DFT results

AlPd8Pt2 (C2/m)
functional: r²SCAN
enthalpy of formation: -0.3 eV per atom

CuInSe2 (P-4m2)
functional: r²SCAN+rVV10
absorption cross section per unit volume of a small sphere in water from 400 to 700 nm: 8.2 μm²/μm³
absorption cross section per unit volume of a small sphere in water from 700 to 1350 nm: 2.6 μm²/μm³

B4DyV (Pbam)
functional: r²SCAN
second-order elastic constant C44: 226 GPa
second-order elastic constant C55: 222 GPa
second-order elastic constant C66: 231 GPa

NiP3O9 (Pccn)
functional: r²SCAN+U
energy offset ΔE to the next same-spin valence band: 0.09 eV

F6Rb2Tc (P-3m1)
functional: r²SCAN
enthalpy of formation: -2.9 eV per atom

Cu6Ag (I4/mmm)
functional: r²SCAN
Cu 3d PDOS per atom integrated over occupied states: 9.8
occupied Cu 3d band centre relative to E_F: -2.93 eV
Ag 4d PDOS per atom integrated over occupied states: 9.8
occupied Ag 4d band centre relative to E_F: -5.28 eV

Br6CeFe (P-31m)
functional: HSE06
calculated smallest direct gap: 2.06 eV

Rh2SiTa (I4/mmm)
functional: r²SCAN
bulk elastic modulus: 257 GPa